Simulation summary

MgCoCuZn (space group No. 47)
functional: r2SCAN
remark: doubtful: a missing or small moment may come from starting with too little spin, or none
formation energy: 0.07 eV/atom

ScCo2Sn (space group No. 123), ordering with P4/mmm symmetry, 33% of pairs unlike
functional: HSE06
remark: doubtful
magnetic moment: 0.44 μB/atom
experiment: ScCo2Sn (Fm-3m): saturation moment per atom = 0.255 μB (at 4.2 or 5 K)